TlNi₂S₂ in #139
functional: r²SCAN
states at the Fermi level per eV per atom of its element (Tl 6s): 0.027
states at the Fermi level per eV per atom of its element (Tl 6p): 0.11
states at the Fermi level per eV per atom of its element (Ni 3d): 0.90
states at the Fermi level per eV per atom of its element (S 3p): 0.61